Calculated properties

PBEsol on HSE06 geometries predicts that Nb on Sn's site next to a vacancy of Sn in rutile SnO2 (P42/mnm) (charge -2, spin 1/2, about C1 symmetry, nucleus: Sn with 6 O at 2.06 to 2.07 Å, 3.56 Å from the atom with the most spin) (remark: the isotropic part lacks core polarization) has a Fermi contact term of the ¹¹⁹Sn hyperfine interaction of 35.4 MHz and an anisotropic part (A∥ − a)/2 of the ¹¹⁹Sn hyperfine interaction of -0.94 MHz.
G0W0@ωB97X-D3(BJ)//ωB97X-D3(BJ) gives gaseous Pt(CO)3(NH3) (name: amminetricarbonylplatinum) (remark: not checked against measurements) a binding energy of the occupied level numbered 1 from the HOMO, degenerate sets counted once of 8.4 eV, a binding energy of the occupied level numbered 2 from the HOMO, degenerate sets counted once of 10.1 eV, a binding energy of the occupied level numbered 3 from the HOMO, degenerate sets counted once of 12.7 eV, a binding energy of the occupied level numbered 4 from the HOMO, degenerate sets counted once of 15.5 eV, a binding energy of the occupied level numbered 5 from the HOMO, degenerate sets counted once of 15.8 eV and a binding energy of the occupied level numbered 6 from the HOMO, degenerate sets counted once of 16.5 eV.
DFT (r2SCAN) gives an In atom (bonded to 6 O; 2.89 Å from the defect) at interstitial H (charge +1; as a hydroxyl; nearest metals Ga at 2.4 Å, Zn at 2.4 Å, Zn at 2.6 Å, In at 2.6 Å and In at 2.7 Å) in In-Ga-Zn oxide (amorphous, 3:2:1 metal atomic ratio) (remark: not checked against measurements; a learned potential made the glass; without the cell's charged background, about 0.2 eV higher per unit of positive charge; with the core hole its sign may differ) an initial-state In 1s core-level binding energy shift relative to the In average in the defect-free film of 0.26 eV and an In 1s binding energy shift without final-state effects, relative to the same atom in the absence of the defect of 0.04 eV.
rev-vdW-DF2 predicts that the band of the rock of CH2 bonded to C and Si (mixed with the rock of CH3 bonded to C; rock of CH2 bonded to two C; the higher in wavenumber of 2 such; one mode per cell) at the reacting site after the step O-H* + Si(nPr)Cl3 → O-Si(nPr)Cl2* + HCl on surface-hydroxylated α-Al2O3(0001) with bridge-bonded OH at an areal density of 15.3 nm⁻² (slab model with a cell area of 1.4 nm²) (remark: such values missed their lab check in r2SCAN+rVV10; the product may have lower forms) has a harmonic wavenumber of 790 1/cm.
LAK on r²SCAN geometries predicts that a Zn atom (bonded to 4 O; 3.47 Å from the defect) at interstitial H (charge +1; as a hydroxyl; nearest metals Ga at 2.5 Å, Zn at 2.6 Å, Zn at 2.9 Å, Zn at 2.9 Å and Zn at 3.0 Å) in amorphous Ga-Zn mixed oxide with a molar Ga-to-Zn ratio of 1:5 (remark: such values missed their lab check; a learned potential made the glass) has a ⁶⁷Zn quadrupolar coupling constant C_Q of 22.3 MHz.
hybrid DFT (HSE06) gives a pair made of a gallium substitutional on aluminum and a sulfur substitutional on nitrogen in w-aluminum nitride (charge 0, spin 1/2, about Cs symmetry, nucleus: N with 4 Al at 1.86 to 1.90 Å, 3.21 Å from the atom with the most spin) an isotropic ¹⁴N hfcc of 23.2 MHz, a dipolar hyperfine coupling T of ¹⁴N (A∥ = A_iso + 2T) of 1.66 MHz, a ¹⁴N quadrupole coupling constant e²qQ/h of -0.20 MHz, an EFG asymmetry parameter η of 0.24, a N↑ − N↓ in the atom's Voronoi cell of 0.047 electrons and a l = 0 projected spin population in the atom's PAW sphere of 0.007 electrons.
r²SCAN ΔSCF on r²SCAN+rVV10 geometries predicts that an N atom (bonded to 2 C, and to Ge of the surface) of intact adsorbed pyridine on (2×1)-reconstructed Si0.5Ge0.5(100) with each dimer atom capped by a single Cl (surface coverage 0.82 nm⁻²) (remark: not checked against measurements; one random arrangement of the alloy; a bond of the surface opens; less sure, as electrons probably drifted into a level that the hole pulls down) has a ΔBE(N 1s) relative to N bonded to 2 C in gaseous pyridine of 1.68 eV and a final-state (screening) part of the N 1s shift (relative to N bonded to 2 C in gaseous pyridine) of -2.36 eV.
HSE06 (partly with r²SCAN force constants) + T-matrix and Boltzmann transport predicts that a vacancy on In's site in ZnInGaO4 (R3m) (ordered model, charge -3, no free-carrier scattering, 1e20 defects/cm³) (remark: the same calculation in r2SCAN missed its lab check on dopants that give free carriers; the defect's scattering is probably a little low; the real, disordered material conducts heat much less well; a lower structure may have been missed; this charge state may not be the stable one) has an average inverse phonon lifetime due to defects at 1.5 THz of 12 ns⁻¹ and an average inverse phonon lifetime due to defects at 2 THz of 30 ns⁻¹.